Calculated properties

One He atom in MgSiO₃ glass (at one cell's bottleneck, in a ring of 1 Mg, 4 Si and 5 O atoms, centred 1.71 Å from the nearest atom of the undisturbed glass, closest contact He to O 2.12 Å) was studied in r2SCAN+rVV10 (remark: not checked against measurements; a learned potential made the glass), where its barrier to permeation (highest point of the easiest path through the glass, relative to the free gas) equals 0.99 eV, its barrier to diffusion (highest point of the easiest path through the glass, relative to the lowest site) equals 0.96 eV and its zero-point correction to the barrier to permeation equals 0.07 eV.